Relaxed structures from a DFT study of cyclo[CH2CHCHCHCHCH] adsorbed on Ru(0001) precovered with 5.9 Cl per nm²

They can include metastable forms and reference structures, such as a clean host or a free molecule. Learned potentials proposed many of the starting structures, and made any amorphous part.

A slab (C6Cl6H7Ru64), relaxed in rev-vdW-DF2 with the first 32 atoms held:
83
Lattice="10.8425 0 0 -5.4212 9.3898 0 0 0 22.5" pbc="T T F"
Ru 0 1.565 6
Ru 2.711 1.565 6
Ru 5.421 1.565 6
Ru 8.132 1.565 6
Ru -1.355 3.912 6
Ru 1.355 3.912 6
Ru 4.066 3.912 6
Ru 6.777 3.912 6
Ru -2.711 6.26 6
Ru 0 6.26 6
Ru 2.711 6.26 6
Ru 5.421 6.26 6
Ru -4.066 8.607 6
Ru -1.355 8.607 6
Ru 1.355 8.607 6
Ru 4.066 8.607 6
Ru 1.355 0.783 8.138
Ru 4.066 0.783 8.138
Ru 6.777 0.783 8.138
Ru 9.487 0.783 8.138
Ru 0 3.13 8.138
Ru 2.711 3.13 8.138
Ru 5.421 3.13 8.138
Ru 8.132 3.13 8.138
Ru -1.355 5.477 8.138
Ru 1.355 5.477 8.138
Ru 4.066 5.477 8.138
Ru 6.777 5.477 8.138
Ru -2.711 7.825 8.138
Ru 0 7.825 8.138
Ru 2.711 7.825 8.138
Ru 5.421 7.825 8.138
Ru -1.345 8.609 10.249
Ru -0.009 1.559 10.278
Ru 2.715 1.563 10.262
Ru 5.415 1.569 10.261
Ru 8.142 1.564 10.284
Ru -1.354 3.915 10.262
Ru 1.366 3.911 10.272
Ru 4.055 3.917 10.269
Ru 6.77 3.914 10.272
Ru 5.409 6.247 10.276
Ru -2.701 6.259 10.253
Ru 0.015 6.263 10.272
Ru 2.722 6.261 10.274
Ru -4.071 8.605 10.257
Ru 1.37 8.599 10.273
Ru 4.055 8.604 10.292
Ru 4.073 0.743 12.306
Ru 1.368 0.799 12.295
Ru 6.773 0.806 12.303
Ru -0.027 3.149 12.318
Ru 2.713 3.075 12.327
Ru 5.433 3.121 12.306
Ru 8.128 3.159 12.333
Ru -1.351 5.469 12.302
Ru 6.788 5.511 12.307
Ru -2.714 7.811 12.275
Ru 5.437 7.814 12.318
Ru -0.032 7.851 12.322
Ru 9.491 0.782 12.376
Ru 1.38 5.482 12.384
Ru 4.069 5.476 12.429
Ru 2.698 7.809 12.372
Cl 6.537 2.394 14.307
Cl -1.335 4.207 14.335
Cl -3.848 7.063 14.267
Cl 1.859 1.85 14.373
Cl -0.772 8.991 14.39
C 3.22 4.763 14.5
C 1.814 5.132 14.549
C 1.457 6.502 14.542
C 2.476 7.543 14.529
C 4.218 5.751 14.644
Cl 9.565 0.907 14.688
H 3.492 3.728 14.707
H 0.433 6.753 14.818
H 1.102 4.393 14.912
H 2.119 8.511 14.897
H 5.196 5.39 14.971
H 4.563 7.866 15.006
C 3.791 7.103 15.146
H 3.656 7.023 16.251

A slab (C6Cl6H7Ru64), relaxed in rev-vdW-DF2 with the first 32 atoms held:
83
Lattice="10.8425 0 0 -5.4212 9.3898 0 0 0 22.5" pbc="T T F"
Ru 0 1.565 6
Ru 2.711 1.565 6
Ru 5.421 1.565 6
Ru 8.132 1.565 6
Ru -1.355 3.912 6
Ru 1.355 3.912 6
Ru 4.066 3.912 6
Ru 6.777 3.912 6
Ru -2.711 6.26 6
Ru 0 6.26 6
Ru 2.711 6.26 6
Ru 5.421 6.26 6
Ru -4.066 8.607 6
Ru -1.355 8.607 6
Ru 1.355 8.607 6
Ru 4.066 8.607 6
Ru 1.355 0.783 8.138
Ru 4.066 0.783 8.138
Ru 6.777 0.783 8.138
Ru 9.487 0.783 8.138
Ru 0 3.13 8.138
Ru 2.711 3.13 8.138
Ru 5.421 3.13 8.138
Ru 8.132 3.13 8.138
Ru -1.355 5.477 8.138
Ru 1.355 5.477 8.138
Ru 4.066 5.477 8.138
Ru 6.777 5.477 8.138
Ru -2.711 7.825 8.138
Ru 0 7.825 8.138
Ru 2.711 7.825 8.138
Ru 5.421 7.825 8.138
Ru 0.011 1.564 10.262
Ru 2.733 1.554 10.277
Ru 5.423 1.566 10.284
Ru 8.122 1.556 10.278
Ru -1.364 3.905 10.262
Ru 1.365 3.901 10.257
Ru 4.081 3.899 10.28
Ru 6.769 3.896 10.271
Ru -2.707 6.246 10.258
Ru 5.426 6.243 10.266
Ru 0.008 6.263 10.258
Ru 2.709 6.263 10.26
Ru -4.058 8.61 10.267
Ru -1.348 8.617 10.269
Ru 1.359 8.621 10.276
Ru 4.06 8.61 10.269
Ru 1.335 0.779 12.319
Ru 9.522 0.774 12.314
Ru -0.03 3.144 12.307
Ru 2.699 3.139 12.319
Ru 8.155 3.141 12.311
Ru 1.365 5.435 12.301
Ru -1.324 5.497 12.306
Ru 4.054 5.508 12.309
Ru 6.789 5.494 12.312
Ru -2.728 7.798 12.306
Ru 0.001 7.788 12.312
Ru 2.727 7.798 12.318
Ru 5.424 7.819 12.285
Ru 4.078 0.749 12.369
Ru 6.763 0.79 12.413
Ru 5.388 3.111 12.454
Cl -3.782 6.773 14.34
Cl 0.08 0.427 14.352
Cl -1.432 3.377 14.381
Cl 1.808 4.124 14.354
Cl -0.469 6.621 14.383
Cl 3.629 6.894 14.362
C 4.414 0.571 14.519
C 5.86 0.336 14.55
C 6.771 1.418 14.585
C 6.256 2.787 14.556
C 4.867 3.023 14.675
H 6.947 3.599 14.783
H 0.816 8.745 14.84
H 7.787 1.252 14.949
H -1.588 9.101 14.873
H 2.943 2.062 15.048
H 4.564 4.029 14.98
C 4.015 1.88 15.168
H 4.19 1.801 16.268

A slab (C6Cl6H7Ru64), relaxed in rev-vdW-DF2 with the first 32 atoms held:
83
Lattice="10.8425 0 0 -5.4212 9.3898 0 0 0 22.5" pbc="T T F"
Ru 0 1.565 6
Ru 2.711 1.565 6
Ru 5.421 1.565 6
Ru 8.132 1.565 6
Ru -1.355 3.912 6
Ru 1.355 3.912 6
Ru 4.066 3.912 6
Ru 6.777 3.912 6
Ru -2.711 6.26 6
Ru 0 6.26 6
Ru 2.711 6.26 6
Ru 5.421 6.26 6
Ru -4.066 8.607 6
Ru -1.355 8.607 6
Ru 1.355 8.607 6
Ru 4.066 8.607 6
Ru 1.355 0.783 8.138
Ru 4.066 0.783 8.138
Ru 6.777 0.783 8.138
Ru 9.487 0.783 8.138
Ru 0 3.13 8.138
Ru 2.711 3.13 8.138
Ru 5.421 3.13 8.138
Ru 8.132 3.13 8.138
Ru -1.355 5.477 8.138
Ru 1.355 5.477 8.138
Ru 4.066 5.477 8.138
Ru 6.777 5.477 8.138
Ru -2.711 7.825 8.138
Ru 0 7.825 8.138
Ru 2.711 7.825 8.138
Ru 5.421 7.825 8.138
Ru 5.42 1.568 10.249
Ru 0.009 1.563 10.276
Ru 2.714 1.554 10.266
Ru 8.128 1.575 10.256
Ru -1.349 3.907 10.265
Ru 1.353 3.91 10.299
Ru 4.072 3.93 10.275
Ru 6.775 3.918 10.264
Ru 0.015 6.249 10.278
Ru -2.712 6.258 10.275
Ru 2.715 6.252 10.289
Ru 5.429 6.258 10.265
Ru -4.065 8.588 10.278
Ru -1.35 8.601 10.259
Ru 1.354 8.602 10.256
Ru 4.075 8.601 10.26
Ru 1.347 0.787 12.311
Ru 4.083 0.798 12.293
Ru 6.791 0.785 12.285
Ru 9.447 0.777 12.301
Ru 2.742 3.124 12.312
Ru 5.427 3.107 12.302
Ru 8.129 3.144 12.305
Ru -1.351 5.446 12.307
Ru -2.664 7.837 12.331
Ru -0.017 7.824 12.306
Ru 2.685 7.846 12.306
Ru 5.417 7.846 12.348
Ru -0.014 3.087 12.384
Ru 1.354 5.471 12.374
Ru 4.1 5.5 12.377
Ru 6.773 5.524 12.437
Cl 7.952 0.274 14.307
Cl 4.238 2.198 14.287
Cl -1.583 3.856 14.299
Cl 0.95 1.741 14.434
Cl -1.188 7.869 14.375
C 4.53 5.422 14.538
C 4.202 6.807 14.461
C 5.221 7.832 14.508
C 5.94 5.049 14.555
Cl 1.273 5.433 14.7
C 6.935 6.045 14.67
H 3.16 7.067 14.67
H 6.198 4.013 14.784
H 4.865 8.812 14.835
H 3.784 4.736 14.941
H -2.916 5.722 14.985
H -3.56 8.168 15.028
C 6.509 7.404 15.157
H 6.349 7.319 16.258

A slab (C6Cl6H7Ru64), relaxed in rev-vdW-DF2 with the first 32 atoms held:
83
Lattice="10.8425 0 0 -5.4212 9.3898 0 0 0 22.5" pbc="T T F"
Ru 0 1.565 6
Ru 2.711 1.565 6
Ru 5.421 1.565 6
Ru 8.132 1.565 6
Ru -1.355 3.912 6
Ru 1.355 3.912 6
Ru 4.066 3.912 6
Ru 6.777 3.912 6
Ru -2.711 6.26 6
Ru 0 6.26 6
Ru 2.711 6.26 6
Ru 5.421 6.26 6
Ru -4.066 8.607 6
Ru -1.355 8.607 6
Ru 1.355 8.607 6
Ru 4.066 8.607 6
Ru 1.355 0.783 8.138
Ru 4.066 0.783 8.138
Ru 6.777 0.783 8.138
Ru 9.487 0.783 8.138
Ru 0 3.13 8.138
Ru 2.711 3.13 8.138
Ru 5.421 3.13 8.138
Ru 8.132 3.13 8.138
Ru -1.355 5.477 8.138
Ru 1.355 5.477 8.138
Ru 4.066 5.477 8.138
Ru 6.777 5.477 8.138
Ru -2.711 7.825 8.138
Ru 0 7.825 8.138
Ru 2.711 7.825 8.138
Ru 5.421 7.825 8.138
Ru 0.007 1.568 10.268
Ru 2.711 1.559 10.257
Ru 5.426 1.572 10.258
Ru 8.137 1.578 10.274
Ru -1.356 3.909 10.284
Ru 1.365 3.917 10.269
Ru 4.073 3.926 10.271
Ru 6.786 3.912 10.286
Ru -2.723 6.247 10.286
Ru 0.013 6.261 10.261
Ru 2.728 6.262 10.277
Ru 5.43 6.257 10.268
Ru -4.068 8.59 10.275
Ru -1.356 8.596 10.251
Ru 1.355 8.604 10.258
Ru 4.07 8.601 10.268
Ru 1.347 0.778 12.305
Ru 4.059 0.79 12.283
Ru 6.786 0.765 12.293
Ru 9.507 0.796 12.31
Ru 0.029 3.118 12.338
Ru 2.737 3.113 12.306
Ru 5.418 3.114 12.31
Ru -1.323 5.472 12.309
Ru 1.34 5.474 12.311
Ru -2.679 7.832 12.328
Ru -0.037 7.835 12.301
Ru 2.665 7.857 12.327
Ru 8.141 3.125 12.374
Ru 4.068 5.493 12.384
Ru 6.765 5.513 12.429
Ru 5.397 7.827 12.35
Cl 0.324 1.51 14.328
Cl 3.944 2.194 14.28
Cl 0.14 4.968 14.324
Cl -1.28 8.028 14.373
Cl 2.109 9.228 14.357
C 5.775 4.932 14.504
C 4.048 6.691 14.51
C 5.087 7.704 14.507
C 4.375 5.317 14.555
C 6.804 5.904 14.64
Cl 8.249 2.993 14.696
H 6.029 3.891 14.71
H 3.025 6.962 14.772
H 3.641 4.611 14.942
H 4.731 8.677 14.855
H -3.067 5.526 14.973
H -3.684 8.019 15.027
C 6.382 7.257 15.15
H 6.221 7.161 16.25
